Computed values

According to DFT (PBEsol), Zr<sub>2</sub>PbO<sub>2</sub> (I4/mmm, No. 139) has an E<sub>form</sub> of -2.15 eV per atom.

According to HSE06+D3(BJ), an atomically thin sheet of ThSe<sub>2</sub>Cl<sub>2</sub> (C2/m, No. 12) (1 layer) has a calculated minimum direct band gap of 2.978 eV.

According to HSE06 hybrid DFT, a neutral Al vacancy in MgYAu<sub>4</sub>Al<sub>2</sub> (R-3m, No. 166) (32-atom cell, from the pure elements) (remark: doubtful: it includes the strain energy of another functional's geometry) has a formation enthalpy of 1.40 eV.

According to r²SCAN+SOC, the ZrPt<sub>2</sub>Si<sub>2</sub>(100) surface (P4/nmm, No. 129) (7.8 Å film) (remark: doubtful: it includes the strain energy of another functional's geometry) has a specific surface energy of 1.79 J/m^2.

According to PET-OMAD-S (machine-learned potential), a neutral In antisite on the Ag site in Ca<sub>2</sub>AgIn<sub>5</sub> (I4/mmm, No. 139) (32-atom cell, from the pure elements) has a formation enthalpy of -0.48 eV.

At the r²SCAN+rVV10+SOC level, the HfPdSi<sub>2</sub>(010) surface (Pmc2<sub>1</sub>, No. 26) (7.0 Å film) shows an electron work function of 3.50 eV.

According to r²SCAN+rVV10, the neutral O interstitial in Ge<sub>2</sub>C (I4<sub>1</sub>/amd, No. 141) (30-atom cell, C-rich) (remark: doubtful: it includes the strain energy of another functional's geometry) has a formation enthalpy of -1.77 eV.

According to DFT (PBEsol), the Sc<sub>5</sub>GaN<sub>6</sub>(010) surface (C2/m, No. 12) (14.1 Å film) has a specific surface energy of 2.79 J/m^2.

According to DFT-LDA, infinite-layer SrCuO<sub>2</sub> (P4/mmm, No. 123) (remark: doubtful: the cells may be in different spin or electronic states, so their differences needn't come from the stated change) has an electronic DOS in a window of about ±0.4 eV centered on the Fermi energy of 0.274 states/eV per atom.

According to r²SCAN+rVV10, the CoPtCuAl<sub>5</sub>(110) surface (P4mm, No. 99) (4.0 Å film) (remark: doubtful: it includes the strain energy of another functional's geometry) has a specific surface energy of 1.68 J/m^2.

At the DFT-LDA level, ordered TiTa<sub>0.5</sub>Nb<sub>0.5</sub>Al<sub>6</sub> (P4/mmm, No. 123) shows an E<sub>form</sub> of -0.41 eV per atom.

According to r²SCAN+D3(BJ)-ATM, the Ti<sub>5</sub>GeSb<sub>2</sub>(101) surface (I4/mcm, No. 140) (11.5 Å film) has an electronic DOS in a window of about ±0.2 eV centered on the Fermi energy of 0.967 states/eV per atom.

According to DFT (PBEsol), F substituting for O (5-fold site) in La<sub>2</sub>Cu<sub>2</sub>O<sub>5</sub> (Cm, No. 8) (1 in 20) has a substitutional energy of -1.50 eV.

At the MACE-MPA-0+D3(BJ) (machine-learned potential) level, LuSbI<sub>6</sub> (C2, No. 5) shows a bulk elastic modulus of 10 GPa.

According to r2SCAN meta-GGA, Ag<sub>2</sub>In<sub>3</sub>Bi (Fmm2, No. 42) has an E<sub>form</sub> of 0.02 eV per atom.

At the DFT (PBEsol) level, Mo substituting for Nb in NbVInC (P-3m1) (1 in 8) (remark: doubtful: the average over energy may be far from the value at the Fermi level itself, and can even change the other way) shows an electronic DOS in a window of about ±0.4 eV centered on the Fermi energy of 0.595 states/eV per atom.

At the r²SCAN+D3(BJ) level, an atomically thin sheet of ordered Hf<sub>0.5</sub>Ti<sub>0.5</sub>SSe (P2/m, No. 10) (2 layers) shows an ionisation energy of 5.79 eV.

At the r2SCAN meta-GGA level, the LaSc<sub>2</sub>Rh<sub>9</sub>(100) surface (C2/m, No. 12) (4.2 Å film) shows an electronic DOS in a window of about ±0.2 eV centered on the Fermi energy of 1.265 states/eV per atom.

According to r²SCAN+SOC, the Ta<sub>5</sub>W<sub>4</sub>Ru(110) surface (P4/mmm, No. 123) (6.8 Å film) has an electron work function of 4.83 eV.

According to DFT (PBEsol), Cu substituting for Mg in MgAgCl3 (P-31m) (1 in 6) has a substitutional energy of 4.38 eV.

At the HSE06+D3 level, an atomically thin sheet of ZnPS<sub>3</sub> (P-1, No. 2) (1 layer) shows a cleavage energy of 0.21 J/m^2.

According to r2SCAN meta-GGA, the NbMoCr<sub>2</sub>C<sub>2</sub>(110) surface (P4mm, No. 99) (6.5 Å film) has a specific surface energy of 1.88 J/m^2.

At the DFT (PBEsol) level, a neutral Ge vacancy (site 1 of 3) in ordered Sn<sub>0.4</sub>Ge<sub>0.6</sub> (C2/m, No. 12) (30-atom cell, Ge-rich) shows a formation enthalpy of 1.24 eV.

According to DFT-LDA, the KLiZnTe<sub>2</sub>(100) surface (C2/m, No. 12) (12.0 Å film) has a calculated minimum direct band gap of 1.556 eV.